Calculated properties

tetragonal KNa<sub>2</sub>VSe<sub>4</sub> (100) [I-42m, no. 121], t<sub>film</sub> = 11.2 Å; BEEF-vdW; ionization potential: 5.76 eV
hexagonal YNi<sub>2</sub>Ga (10-10) [P6<sub>3</sub>/mmc, no. 194], t<sub>film</sub> = 10.6 Å; hybrid DFT (HSE06); computed band-gap energy: 0.00 eV
orthorhombic ordered ZnSn<sub>0.5</sub>Si<sub>0.5</sub>N<sub>2</sub> [Pmn2<sub>1</sub>, no. 31]; DFT (PBEsol); mean atomic volume: 11.7 Å^3/atom
AgZn2GaO4 [I-42m], Mg substituting for Ag, 1 in 4; DFT (r2SCAN); computed largest gap near E<sub>F</sub>: 0.411 eV; computed E<sub>gap</sub> (HOMO-LUMO): 0.000 eV
tetragonal In<sub>3</sub>P<sub>2</sub>As [I-4m2, no. 119]; SevenNet-0 (machine-learned potential); mean atomic volume: 27.3 Å^3/atom
trigonal Nb<sub>2</sub>V<sub>2</sub>CN<sub>3</sub> [P3m1, no. 156]; DFT (PBEsol); lowest zone-center optical phonon frequency (negative if imaginary): 102.5 cm-1
tetragonal La<sub>7</sub>Bi<sub>2</sub>SbN<sub>2</sub> [I4/mmm, no. 139], neutral vacant La site (Va<sub>La</sub>) (site 1 of 3), pure-element reservoirs, 24-atom supercell; hybrid DFT (HSE06) (remark: doubtful: it includes the strain energy of another functional's geometry); E<sub>form</sub>: 0.41 eV
orthorhombic FeSb<sub>2</sub> (010) [Pnnm, no. 58], t<sub>film</sub> = 12.9 Å; DFT (PBEsol) (remark: doubtful); density of states N(E) averaged over approximately E<sub>F</sub> ± 0.2 eV: 0.755 states/eV per atom; electron spin polarization in an energy window around E<sub>F</sub>: -15.38 %; max. atomic spin moment m<sub>s</sub>: 1.714 μB
hexagonal La<sub>2</sub>Zn<sub>3</sub>Al<sub>6</sub> [P-62m, no. 189]; PET-OMat-S (machine-learned potential); K<sub>0</sub>: 70 GPa
monoclinic LaSc<sub>2</sub>Rh<sub>9</sub> [C2/m, no. 12], Co-for-Rh substitution (Co<sub>Rh</sub>) (12-fold site), 1-in-27 replacement; hybrid DFT (HSE06); density of states N(E) averaged over approximately E<sub>F</sub> ± 0.4 eV: 0.603 states/eV per atom; electron spin polarization in an energy window around E<sub>F</sub>: 0.36 %; M<sub>tot</sub> per cell: 1.664 μB; max. atomic spin moment m<sub>s</sub>: 2.342 μB
hexagonal SrCaNI [P6<sub>3</sub>mc, no. 186], neutral vacant N site (Va<sub>N</sub>), 32 atoms per supercell; MGGAC; M<sub>tot</sub> per cell: 1.068 μB; max. atomic spin moment m<sub>s</sub>: 0.077 μB
tetragonal Rb<sub>2</sub>PoCl<sub>6</sub> (101) [I4/m, no. 87], t<sub>film</sub> = 17.9 Å; DFT (r2SCAN); electron affinity: 3.29 eV
monoclinic TlAlI<sub>4</sub> [P2<sub>1</sub>/c, no. 14], Se-for-I substitution (Se<sub>I</sub>) (site 1 of 4), 1-in-16 replacement; DD-RSH-CAM; computed largest gap near E<sub>F</sub>: 2.889 eV; computed E<sub>gap</sub> (HOMO-LUMO): 2.263 eV; M<sub>tot</sub> per cell: 1 μB; max. atomic spin moment m<sub>s</sub>: 0.446 μB
monoclinic In<sub>2</sub>HfSiO<sub>7</sub> [Cm, no. 8]; HSE12; computed largest gap near E<sub>F</sub>: 4.997 eV; computed E<sub>gap</sub> (HOMO-LUMO): 4.997 eV
InGa2Sb3 [C2221], (010) surface, 9.4 Å film; hybrid DFT (HSE06) (remark: doubtful: it includes the strain energy of another functional's geometry); surface energy γ: 0.26 J/m2
rhombohedral MgCdZn<sub>5</sub>O<sub>7</sub> [R3m, no. 160], neutral vacant O site (Va<sub>O</sub>) (site 2 of 7), pure-element reservoirs, 42-atom supercell; AM05 (remark: doubtful: it includes the strain energy of another functional's geometry); E<sub>form</sub>: 4.46 eV
Zr2PdCu3In2 [P-4m2], Sn substituting for In, 1 in 8; DFT (PBEsol); substitutional energy: -0.04 eV
tetragonal CsO<sub>2</sub>, Rb-for-Cs substitution (Rb<sub>Cs</sub>), 1-in-8 replacement; DFT (r2SCAN); density of states N(E) averaged over approximately E<sub>F</sub> ± 0.4 eV: 1.482 states/eV per atom
tetragonal Ca<sub>2</sub>Pt<sub>7</sub>GaSi<sub>3</sub> [I-4m2, no. 119], Hf-for-Ca substitution (Hf<sub>Ca</sub>), 1-in-4 replacement; r2SCAN-L; density of states N(E) averaged over approximately E<sub>F</sub> ± 0.4 eV: 0.326 states/eV per atom
Ti6Ga2As [P-62m], (10-10) surface, 6.0 Å film; PET-OMAD-S (machine-learned potential); surface energy γ: 2.04 J/m2
rhombohedral Y<sub>4</sub>N<sub>3</sub> (11-20) [R-3m, no. 166], t<sub>film</sub> = 5.2 Å; DFT (r2SCAN); surface energy γ: 1.90 J/m2
tetragonal CdSiP<sub>2</sub> [I-42d, no. 122], Ni-for-Si substitution (Ni<sub>Si</sub>), 1-in-8 replacement; hybrid DFT (HSE06) (remark: doubtful: it includes the strain energy of another functional's geometry); substitutional energy: 2.56 eV
monoclinic TiMo<sub>8</sub> (010) [C2/m, no. 12], t<sub>film</sub> = 8.8 Å; r2SCAN+SOC; density of states N(E) averaged over approximately E<sub>F</sub> ± 0.2 eV: 0.802 states/eV per atom
rhombohedral Cd<sub>4</sub>Zn<sub>3</sub>SeTe<sub>6</sub> [R3m, no. 160], P-for-Te substitution (P<sub>Te</sub>) (site 3 of 6), 1-in-18 replacement; hybrid DFT (HSE06); computed E<sub>gap</sub> (HOMO-LUMO): 0.000 eV
orthorhombic AgInHfS<sub>4</sub> [Imma, no. 74], neutral vacant Hf site (Va<sub>Hf</sub>), pure-element reservoirs, 56-atom supercell; DFT (r2SCAN); E<sub>form</sub>: 9.44 eV
Ra2YMoO6 [Fm-3m]; DFT (PBEsol); formation energy per atom: -2.84 eV atom⁻¹
cubic CuIn<sub>4</sub>AlO<sub>8</sub> [F-43m, no. 216], neutral vacant In site (Va<sub>In</sub>), pure-element reservoirs, 28-atom supercell; MACE-MPA-0 (machine-learned potential); E<sub>form</sub>: 2.35 eV
tetragonal ordered TaW<sub>0.5</sub>Mo<sub>1.5</sub>N<sub>2</sub> [P4mm, no. 99], O-for-N substitution (O<sub>N</sub>) (site 2 of 4), 1-in-16 replacement; r2SCAN+rVV10; density of states N(E) averaged over approximately E<sub>F</sub> ± 0.4 eV: 0.306 states/eV per atom
monoclinic ordered Cd<sub>0.375</sub>Zn<sub>0.625</sub>S<sub>0.625</sub>Se<sub>0.375</sub> [Pm, no. 6], Bi-for-Se substitution (Bi<sub>Se</sub>) (next to 3 Cd and 1 Zn), 1-in-6 replacement; DFT (r2SCAN) (remark: doubtful: the moment doesn't fit the electron count, so bands are partly filled on this k-mesh); computed E<sub>gap</sub> (HOMO-LUMO): 0.000 eV
benitoite-type BaSi<sub>4</sub>O<sub>9</sub>; hybrid DFT (HSE06) (remark: doubtful: it includes the strain energy of another functional's geometry); formation energy per atom: -3.02 eV atom⁻¹
ScAlInGaO6 [R3]; DFT (PBEsol); orientationally averaged electronic relative permittivity ε<sub>r</sub>,∞: 4.415; zero-frequency electronic refractive index (directional average): 2.101; birefringence Δn (n<sub>e</sub> − n<sub>o</sub>): -0.030
monoclinic LaPdCuSn<sub>2</sub> (010) [P2<sub>1</sub>/m, no. 11], t<sub>film</sub> = 8.9 Å; hybrid DFT (HSE06); computed band-gap energy: 0.00 eV